Computed values

Al(C2H5)I2* → AlI2* + C2H5* on the Al/Cu-terminated θ-CuAl2(101) surface by rev-vdW-DF2 -> Al-C distance in the transition state (breaking bond) 2.12 Å, magnitude of the transition state's imaginary frequency (rigid slab) 28 cm-1, net Bader charge on the adsorbate in the transition state -0.19 e, zero-point correction to the forward barrier -0.03 eV
α-cristobalite SiO2(101) with 4.9 single silanols per nm², band of the bend of OH bonded to Si (mixed with the Si-O stretch of OH bonded to Si; motion of the slab's own bonds; 3 modes per cell) at the reacting site after the step O-SiMe3* + AlMe3 → O-AlMe2* + SiMe4 (earlier: SiMe3(NMe2) binds at O-H and loses NMe2 as HNMe2), 1.6 nm² cell by r2SCAN+rVV10 (remark: such values missed their lab check in r2SCAN+rVV10; the product may have lower forms) -> harmonic wavenumber of the band's lowest mode 879 cm-1, harmonic wavenumber of the band's highest mode 905 cm-1, harmonic wavenumber (as seen by a field normal to the surface) 898 cm-1, harmonic wavenumber (as seen by a field parallel to the surface) 891 cm-1
cubic InAs (#216), interstitial aluminum atom, charge +3 by r²SCAN -> distance from Al to As (the 4 nearest As) 2.54 Å, distance from Al to In (the 6 nearest In) 3.26 Å
aqueous cleavage of the Ge-O bond of Ge(GeH3)3-OH (a cluster model of germanium) by F⁻, 3 further explicit waters, etchant at 1 mol/L, an alternative to the lowest path found, associative path by r2SCAN-D4/SMD//B3LYP-D4 (remark: this method missed its lab check; rough, as a constrained structure stands in for a saddle) -> Gibbs energy barrier at 25 °C (largest rise from the reactants or any minimum reached first) 79.6 kJ/mol
the reactant complex of the gas-phase abstraction Al(N(CH3)2)3 + H → Al(CH3NCH2)(N(CH3)2)2 + H2, doublet by r2SCAN-D4//ωB97X-D3(BJ) (remark: not checked against measurements) -> enthalpy at 298 K relative to the separated reactants -135.0 kJ/mol
C on Si's site near the interface of nitrided SiO2 on the polar faces of 4H-SiC, 0.7 Å into the 4H-SiC from interface 1, the Si face, (0001), of 4H-SiC against nitrided SiO2, at a site bonded to 3 C + 1 N by HSE06 (remark: one site in one model) -> net spin moment (charge state +2) 0.00 μB, length of the C atom's shortest bond, to N (charge state +2) 1.356 Å, intrinsic atomic orbital (IAO) charge of the C atom (charge state +2) 0.26 e
SiH2Cl2 adsorbed on a silicon-terminated C54 TiSi2(111) surface already carrying 1.7 C6H6 per square nanometer, 1.82 nm² cell by RPBE//rev-vdW-DF2 (remark: the same calculation in rev-vdW-DF2 missed its lab check on clean surfaces; it may split as it lands) -> adsorption energy (negative if bound) 0.27 eV
bare NiAl(110) surface, ordered monolayer of the carboxylic acid C11H5F17O2 (R-COOH → RCOO* + ½ H2, R = 1H,1H,2H,2H-perfluorodecyl), 2.47 molecules per nm², 2 per cell by optB88-vdW on rev-vdW-DF2 geometries (remark: not checked against measurements; noisy by about 0.05 eV) -> work function of the uncoated surface 4.87 eV
cubic GaP, gallium-site iridium, net spin 1 μB at charge +1 and 0 μB at charge 0 by HISS (remark: the spin is unsure; a lower electronic state was found; such values missed their lab check) -> relaxation energy (charge +1, from the geometry of charge 0) 0.27 eV, Huang Rhys factor (charge +1, from the geometry of charge 0) 26, effective phonon energy (charge +1, along the +1/0 configuration coordinate) 10 meV, relaxation energy (charge 0, from the geometry of charge +1) 0.27 eV, Huang Rhys factor (charge 0, from the geometry of charge +1) 18, effective phonon energy (charge 0, along the +1/0 configuration coordinate) 14 meV
SiH3SiH2 adsorbed on Si-terminated tetragonal MoSi2(112) precovered with 16.9 F per nm², 1.24 nm² cell by rev-vdW-DF2 (remark: this method missed its lab check on clean surfaces; the surface itself rearranges; the layer rearranges into a higher form than its reference, and a lower one may exist; the layer has a lower arrangement that the search missed; may include a further rebuilding of the surface) -> formation energy (against SiH4(g) and H2(g)) 0.43 eV, change in adsorption energy from the clean surface (positive if weaker) 1.34 eV
hydroxylated monoclinic ZrO2(-111), with 4.5 bridging OH per nm², surface Zr atom (bonded to 6 O; 1.8 Å below the adsorbate-free surface's top heavy atom) beside intact adsorbed Ti(NMe2)4, coverage 0.75 per nm² by r2SCAN on r2SCAN+rVV10 geometries (remark: a bond of the surface opens) -> Bader charge of Zr (ground state) 2.61 e, Bader charge of Zr (with the core hole, counting its charge) 2.64 e
monoclinic HfO2 (P21/c), Si on Hf's site next to Ti on Hf's site, charge -1, spin 1/2, about C1 symmetry, nucleus: O with 1 Ti at 2.01 Å and 2 Hf at 2.06 to 2.10 Å, 2.01 Å from the atom with the most spin by DD-PBE0 on HSE06 geometries -> isotropic ¹⁷O hyperfine coupling a 4.28 MHz, axial ¹⁷O hyperfine coupling b (A∥ = a + 2b) -2.19 MHz, quadrupole coupling eQVzz/h of ¹⁷O -1.14 MHz, net spin on the atom (in its Voronoi cell) 0.011 electrons
elementary step MoO2I2* + * → MoO2I* + I* on Mo(111) by harmonic transition-state theory on RPBE//rev-vdW-DF2 (remark: it probably has a faster way to split) -> log10 of the reaction probability per collision from the gas (300 °C) 0.0
Ti(OiPr)4 adsorbed on fluorinated bixbyite In2O3(111), with 3.4 bridging F per nm², coverage 0.56 per nm², intact by HSE06-D3//r2SCAN+rVV10 (remark: not checked against measurements; a bond of the surface opens) -> adsorption energy (negative if bound) -2.85 eV
Si nitride Si-N bond cleavage by HF2⁻ (Si(NH2)2(OH)-NHSiH3 cluster, aqueous phase), 6 further explicit waters, etchant at 1 mol/L, associative path by ωB97M-V/C-PCM//B3LYP-D4 (remark: this method missed its lab check) -> Gibbs energy of the reactant complex relative to the separated reactants (25 °C) 20.4 kJ/mol, Gibbs energy of the first transition state relative to the separated reactants (Si-F forms, 25 °C) 37.8 kJ/mol, Gibbs energy of the first intermediate relative to the separated reactants (adduct, 25 °C) -26.4 kJ/mol, Gibbs energy of the second transition state relative to the separated reactants (3 H transfers, 25 °C) 50.2 kJ/mol, Gibbs energy of the second intermediate relative to the separated reactants (adduct, 25 °C) 31.1 kJ/mol, Gibbs energy of the third transition state relative to the separated reactants (Si-N breaks, 25 °C) 31.3 kJ/mol
Nb in place of one Co atom 4.1 Å below the Al/Co-terminated CoAl(110) surface by rev-vdW-DF2 (remark: this method missed its lab check on pure metals) -> substitution energy (Nb taken from solid Nb, Co returned to ferromagnetic solid Co) 2.76 eV